r²SCAN predicts that Ba$_{4}$Nb$_{14}$O$_{23}$ (space group Cmmm, orthorhombic) has a stiffness coefficient c$_{44}$ of 105 GPa, a stiffness coefficient c$_{55}$ of 87.2 GPa and a stiffness coefficient c$_{66}$ of 64.5 GPa. r²SCAN predicts that Ca$_{2}$IrMgO$_{6}$ (space group P2$_{1}$/c, monoclinic) has a stiffness coefficient c$_{46}$ of -1.5 GPa. r²SCAN predicts that La2NiCuGe4 (space group Amm2) has a stiffness coefficient c$_{11}$ of 158 GPa, a stiffness coefficient c$_{12}$ of 57.4 GPa, a stiffness coefficient c$_{13}$ of 74.4 GPa, a stiffness coefficient c$_{22}$ of 140 GPa, a stiffness coefficient c$_{23}$ of 66.1 GPa and a stiffness coefficient c$_{33}$ of 166 GPa. r²SCAN gives FePRu (space group Pnma, orthorhombic) a stiffness coefficient c$_{44}$ of 115 GPa, a stiffness coefficient c$_{55}$ of 95.4 GPa and a stiffness coefficient c$_{66}$ of 105 GPa. r²SCAN+rVV10 gives C$_{8}$H$_{7}$O$_{9}$Tb (space group P$\bar{1}$, triclinic) a stiffness coefficient c$_{44}$ of 21.2 GPa, a stiffness coefficient c$_{55}$ of 24.8 GPa, a stiffness coefficient c$_{66}$ of 37.6 GPa, a stiffness coefficient c$_{14}$ of 3.5 GPa, a stiffness coefficient c$_{15}$ of 1.9 GPa and a stiffness coefficient c$_{16}$ of -3.0 GPa. r²SCAN+rVV10 predicts that AsLa$_{8}$P$_{3}$Te$_{4}$ (space group R$\bar{3}$m, rhombohedral) has a stiffness coefficient c$_{11}$ of 116 GPa, a stiffness coefficient c$_{12}$ of 34.9 GPa, a stiffness coefficient c$_{13}$ of 52.0 GPa, a stiffness coefficient c$_{33}$ of 102 GPa, a stiffness coefficient c$_{44}$ of 54.9 GPa and a stiffness coefficient c$_{14}$ of -22.7 GPa. r²SCAN gives Cl$_{6}$Gd$_{3}$N (space group P$\bar{1}$, triclinic) a stiffness coefficient c$_{45}$ of 2.1 GPa, a stiffness coefficient c$_{46}$ of -1.0 GPa and a stiffness coefficient c$_{56}$ of 2.3 GPa. r²SCAN+rVV10 predicts that Cs$_{2}$SnTe$_{4}$ (space group Pnma, orthorhombic) has a stiffness coefficient c$_{11}$ of 25.5 GPa, a stiffness coefficient c$_{12}$ of 9.9 GPa, a stiffness coefficient c$_{13}$ of 9.4 GPa, a stiffness coefficient c$_{22}$ of 39.6 GPa, a stiffness coefficient c$_{23}$ of 6.7 GPa and a stiffness coefficient c$_{33}$ of 31.9 GPa.